Simulation summary

* rhombohedral BiFeO3 in R3c: r²SCAN (remark: doubtful: two programs disagree under PBEsol) mean electron effective mass 3.77 m_e
* W3MoS8 in Imm2, -2% biaxial strain in the (010) plane: LDA (remark: doubtful) mean electron effective mass 0.51 m_e
* orthorhombic gold cobalt chloride AuCoCl₃ in #36: r2SCAN+D3(BJ) mean electron effective mass 2.15 m_e
* alpha-F₂Kr in #139, at a pressure of 4 GPa: LDA mean electron effective mass 0.75 m_e
* cubic sodium calcium germanide Na₂CaGe in #225: r²SCAN mean electron effective mass 0.29 m_e
* cubic Xe in #225, at a pressure of 4.5 GPa: r2SCAN+D3(BJ) mean electron effective mass 0.44 m_e
* hexagonal rubidium potassium sodium antimonide RbKNaSb in #187: revTPSS mean electron effective mass 0.12 m_e
* tetragonal C₂SiTi in #115: HSE06 mean electron effective mass 0.50 m_e
* monoclinic S₄Se₄SiSn₃ in #10, (100) in-plane biaxial strain of +0.75%: r2SCAN+D3(BJ) mean electron effective mass 0.38 m_e
* Ba2Ag2Te2Se in C2/m: OFR2 mean electron effective mass 0.51 m_e
* YSc4GaN6 in P2/m, +4.5% uniaxial strain along [100], other dimensions held: r²SCAN mean electron effective mass 0.30 m_e
* monoclinic O₇P₂Pb₂ in #12: r²SCAN mean electron effective mass 0.66 m_e
* triclinic C₄H₄Br₂ in #2: LDA mean electron effective mass 1.60 m_e
* beta-SSn in #63: r²SCAN mean electron effective mass 0.24 m_e; vs measured: SSn (orthorhombic, Pnma): electron mass 0.45 m_e (density-of-states)
* monoclinic Ga₃SbSe₄Te₂ in #8: PBEsol mean electron effective mass 0.45 m_e
* monoclinic AsITe in #11: rev-vdW-DF2 mean electron effective mass 0.20 m_e